{"compound": "amorphous gallium zinc oxide with an atomic Ga:Zn ratio of 2:1", "system": "O atom (bonded to 3 Ga; 2.62 Å from the defect) at an O vacancy (charge +2; the missing O was bonded to 3 Ga; nearest metals Ga at 2.3 Å, Ga at 2.4 Å, Ga at 2.7 Å, Zn at 2.9 Å and Ga at 3.1 Å)", "method": "HSE06 on r2SCAN geometries", "remark": "such values missed their lab check; a learned potential made the glass; includes a lasting rearrangement of the glass", "¹⁷O C_Q [MHz]": 6.65}
{"compound": "oxidation by aqueous ClO⁻ of the Si-Si bond at a (100)-like SiF2-Si edge site of the H-terminated Si10 cage model of silicon", "system": "+3 explicit H₂O, c(etchant) = 1 mol/L, stepwise oxidation, alternative to the most favorable path found", "method": "ωB97M-V/SMD//B3LYP-D4", "remark": "this method missed its lab check; rough, as a constrained structure stands in for a saddle; only the oxidant's O transfer was searched, and its Cl transfer may be much faster", "Gibbs free energy barrier at 25 °C (largest rise from the reactants or any preceding minimum) [kJ mol⁻¹]": 39.7}
{"compound": "O interstitial at SiO2/4H-SiC interfaces on the two polar faces", "system": "0.6 Å into the amorphous SiO2 from interface 2, the C face, (000-1), of 4H-SiC against SiO2, bonded to 1 C + 2 Si at charge +2, bonded to 2 Si at charge -2", "method": "hybrid DFT (HSE06)", "remark": "one site in one model; one charge is only metastable; this method missed its lab check; includes rebonding", "optical charge-transition level from charge +1 to 0, relative to the 4H-SiC VBM [eV]": 1.35, "relaxation energy after the vertical transition from charge +1 to 0 [eV]": 2.28, "mass-weighted displacement ΔQ between charge states +1 and 0 [amu^½ Å]": 12.6}
{"compound": "bare monoclinic HfO2(-111)", "system": "reaction N2H4 → NHNH2* + H* (dissociative adsorption), 1.31 nm² cell", "method": "r2SCAN+rVV10", "remark": "this method missed its lab check on barriers; a higher saddle may lie on the way", "intrinsic activation energy (adsorbed state to transition state) [eV]": 0.86, "ETS relative to the separated reactants [eV]": -1.26, "reverse barrier [eV]": 0.00}
{"compound": "alpha-Al2O3", "space_group": "R-3c", "system": "Ca on Al's site next to Si on Al's site, charge +1, spin 1/2, about C1 symmetry, nucleus: Al with 6 O at 1.80 to 2.01 Å, 2.0 Å from the atom with the most spin", "method": "hybrid DFT (HSE06)", "remark": "the isotropic part lacks core polarization", "²⁷Al Fermi contact coupling A_iso [MHz]": -14.8, "²⁷Al anisotropic hyperfine constant b (A∥ = a + 2b) [MHz]": 0.57}
{"compound": "second intermediate in the aqueous cleavage of the Sn-O bond of Sn(CH3)(OH)2-OSn(OH)2CH3 (a cluster model of a tin-oxo resist) by oxalic acid", "system": "3 further explicit waters, etchant at 1 mol/L, a path on which the metal first binds the new group; at this point: with the bond whole and a new group other than water on the metal", "method": "ωB97M-V/SMD//B3LYP-D4", "Wiberg index of the scissile Sn–O bond to the leaving group": 0.39, "leaving O atom charge (IAO) [e]": -0.83}
{"compound": "cubic PtAl2", "space_group": "Fm-3m", "system": "B at a vacancy trap on the Pt sublattice, B neighboring 8 Al, incl. Pt vacancy formation, μ_B from B2H6 with H2 as product, μ_Pt from pure Pt", "method": "RPBE on rescaled r2SCAN geometries", "remark": "not checked against measurements", "solution energy without ZPE correction [eV]": 2.75, "ΔE_sol (with r2SCAN ZPE correction) [eV]": 2.39}
{"compound": "the reaction Ni(Me-amd)2* → Ni(CH3NC(CH3)NCH2)(Me-amd)* + H* on Ni/Si-terminated NiSi(111) precovered with 1.3 Me-amd per nm²", "system": "1.54 nm² cell, Me-amd: N,N'-dimethylacetamidinate", "method": "optB88-vdW//rev-vdW-DF2", "remark": "the same calculation in rev-vdW-DF2 missed its lab check on clean surfaces' barriers", "activation energy from the adsorbed reactant [eV]": 1.06, "transition-state energy relative to the gas-phase reactant [eV]": -3.37, "transition-state destabilization relative to the clean surface, both energies referenced to the gas (positive = less stable) [eV]": 0.18}
{"compound": "the reaction AlH(N(CH3)3)* → AlH* + N(CH3)3* on Al/Cu-terminated η2-CuAl(001) (axes b < c < a)", "method": "optB88-vdW//rev-vdW-DF2", "remark": "the same calculation in rev-vdW-DF2 missed its lab check", "activation energy from the adsorbed reactant [eV]": 0.69}
{"compound": "cubic ordered AlSb0.75As0.25", "space_group": "P-43m", "system": "Sn_Al, chemically ordered alloy, elemental reservoirs (Δμi = 0 for all species)", "method": "hybrid DFT (HSE06)", "remark": "not checked against measurements", "defect formation energy with EF halfway between the VBM and CBM [eV]": 0.94, "q minimizing the formation energy E_f(q) at EF = Eg/2 above the VBM [e]": 1, "charge-state +1 formation energy (EF at the VB maximum) [eV]": 0.22}
{"compound": "zircon-type HfSiO4", "system": "La_Hf–B_Si pair, charge 0, Cs symmetry, local vibrational mode: the 3rd highest of 3, in a phonon gap", "method": "PBEsol at r2SCAN's lattice", "remark": "its lab check passed, but had no case like this", "harmonic vibrational wavenumber [1/cm]": 727}
{"compound": "hexagonal Hf", "space_group": "P63/mmc", "system": "substitutional Se solute on the Hf site at the (0001) deformation fault (I2)", "method": "DFT (r2SCAN)", "remark": "not checked against measurements; a lower structure may be missing", "E_seg at the site nearest the fault plane, negative for binding [eV]": -0.576}
{"compound": "polar orthorhombic (Pca21) ZrO2 with Lu on 6.25% of the cation sites and compensating vacancies on 1.56% of the O sites", "system": "clamped to the polar phase's (001) plane at +2% biaxial strain, in its own lowest orientation, one quasi-random Zr30Lu2O63 cell", "method": "HSE06 on r2SCAN+rVV10 geometries", "remark": "not checked against measurements", "relative energy with respect to the ferroelectric Pca2_1 film [meV per formula unit]": -14.6}
{"compound": "freestanding ZrO2 membrane with (101) faces and 6 cation layers, derived from the tetragonal P42/nmc polymorph", "system": "planes indexed in a 3.6 Å × 3.6 Å × 5.2 Å cell, no surface passivation, 2 substitutional Sc (Zr site, top cation layer) and 1 vacant O site per 45 Å² cell", "method": "PBEsol on r2SCAN+rVV10 geometries", "remark": "not checked against measurements", "Sc solution energy with bixbyite Sc2O3 as source and monoclinic ZrO2 as sink [eV per Sc]": -0.016, "change in E_vac(dopant side) − E_vac(far side) due to doping [eV]": -0.22}
{"compound": "perovskite BaZrO3 with 6 Sn for Zr in 8 formula units", "system": "one quasi-random cell, stress-free, space group P4/mmm, pseudocubic axes a ≤ b ≤ c", "method": "DFT (LDA)", "remark": "the same calculation in r2SCAN+rVV10 missed its lab check; its symmetry isn't settled", "soft-mode frequency along the a axis [1/cm]": 123, "soft phonon frequency for polarization along b [1/cm]": 123, "c-axis soft-mode frequency [1/cm]": 123, "Δε_soft/ε_ion along a": 0.32, "soft-mode dielectric strength normalised to the sum over all polar phonons (E ∥ b)": 0.32, "soft-mode dielectric strength normalised to the sum over all polar phonons (E ∥ c)": 0.40}
{"compound": "amorphous gallium zinc oxide with an atomic Ga:Zn ratio of 1:2", "system": "O atom (bonded to 1 Ga and 3 Zn at 1.84 to 2.09 Å) (the lower in coupling of 2 such), defect-free, melt-quenched sample 5", "method": "DFT (r2SCAN)", "remark": "such values missed their lab check; a learned potential made the glass", "¹⁷O C_Q [MHz]": -2.82, "quadrupole asymmetry parameter η": 0.29}
{"compound": "hydroxylated monoclinic ZrO2(001), with 7.5 bridging OH per nm²", "system": "reaction O-Ti(NMe2)3* + H2O → O-Ti(NMe2)2(OH)* + HNMe2 (co-reactant's ligand exchange; following O-H* + Ti(NMe2)4 → O-Ti(NMe2)3* + HNMe2; the grafted Ti is bonded to two O and one OH of the surface), 1.07 nm² cell", "method": "HSE06-D3(BJ)//r2SCAN+rVV10", "remark": "not checked against measurements", "initial-state adsorption energy ΔE_ads (negative if energetically favourable) [eV]": -0.79, "final-state energy with the by-product desorbed, referenced to the isolated reactants [eV]": -0.51, "energy of the separated products relative to the separated reactants for the best site identified [eV]": -0.78, "energy of reaction with all products still adsorbed, relative to the isolated reactants [eV]": -1.55, "ΔE for desorption of the volatile product [eV]": 1.03}
{"compound": "O vacancy in the vicinity of the a-SiO2/a-La2O3 interface", "system": "site in the amorphous SiO2 film, 5.8 Å off interface 2, CN = 2 (Si)", "method": "HISS", "remark": "one site in one model; includes a wider rearrangement of the stack; not converged with the cell's size; an unsure charge correction; the same calculation in HSE06 missed its lab check", "+2/0 trap level above the valence band edge of amorphous La2O3 [eV]": 3.49}
{"compound": "hexagonal Ru", "space_group": "P63/mmc", "system": "interstitial O paired with Ni substituting for Ru, 96-atom host supercell", "method": "PBEsol on rescaled r2SCAN geometries", "remark": "not checked against measurements", "binding energy of the lowest-energy configuration found (positive = attractive) [eV]": 0.731}
{"compound": "gaseous MoCl2(NCMe)2", "system": "name: bis(acetonitrile)dichloromolybdenum", "method": "binary-encounter-Bethe (BEB) theory on G0W0 levels//ωB97X-D3(BJ)", "remark": "not checked against measurements", "total electron-impact ionization cross section at 8 eV [Å²]": 0.394, "total electron-impact ionization cross section at 10 eV [Å²]": 1.53, "total electron-impact ionization cross section at 12 eV [Å²]": 4.04, "total electron-impact ionization cross section at 15 eV [Å²]": 7.86, "total electron-impact ionization cross section at 20 eV [Å²]": 14.0, "total electron-impact ionization cross section at 30 eV [Å²]": 22.2}
{"compound": "Si(110) with a single hydrogen atom chemisorbed on each first-layer silicon atom", "system": "etch step (*Si)(*SiH)Si(OH)2 + H2O(g) + H2O(g) → (*SiH)Si(OH)3 + *SiH + H2O(g) (H2O breaking the Si-Si back bond, with a second H2O as the proton's relay; once the site has reacted with 1 H2O), simulation box with 1.25 nm² in-plane area", "method": "HSE06-D3(BJ)//r2SCAN+rVV10", "remark": "its k-points omit Γ, so the gap may be too wide; the relay never takes the proton; the saddle covers only a later part of the step", "theoretical electronic band gap of the thin slab in the transition structure, with surface states included [eV]": 2.54}
{"compound": "hydroxylated α-cristobalite SiO2(101) (single silanols, 4.9 OH/nm²)", "system": "band of the O-H stretch of weakly hydrogen-bonded OH bonded to Si (one mode per cell) at the reacting site before the step O-Hf(C5H5)(OH)2* + H2O → O-Hf(OH)3* + CpH (earlier: HfCp(NMe2)3 binds at O-H and loses NMe2 as HNMe2, then H2O replaces the grafted group's NMe2 with OH, releasing HNMe2 (twice)), computational cell 1.6 nm² in area", "method": "r2SCAN+rVV10", "remark": "such values missed their lab check in r2SCAN+rVV10; rough for a hydrogen-bonded group", "anharmonicity-corrected wavenumber (Morse model) [1/cm]": 3454}
{"compound": "NbAl3", "space_group": "I4/mmm", "system": "D022 structure, in biaxial tension in (110), equal strains in the plane, free along its normal", "method": "RPBE", "remark": "not checked against measurements; in r2SCAN an instability sets in before the peak", "ideal biaxial tensile strength σid (first peak in true stress) [GPa]": 21.9, "biaxial engineering strain ε_peak corresponding to the peak stress [%]": 18}
{"compound": "amorphous gallium zinc oxide with an atomic Ga:Zn ratio of 1:5", "system": "O atom (bonded to 4 Zn; 2.77 Å from the defect) at an O vacancy (charge 0; the missing O was bonded to 4 Zn; nearest metals Zn at 1.6 Å, Zn at 1.7 Å, Zn at 1.9 Å, Zn at 2.4 Å and Zn at 3.1 Å)", "method": "DFT (r2SCAN)", "remark": "not checked against measurements; a learned potential made the glass; with the core hole its sign may differ", "initial-state O 1s core-level binding energy shift relative to the O average in the defect-free film [eV]": 0.01, "initial-state ΔBE(O 1s) vs. the same atom without the defect [eV]": 0.15}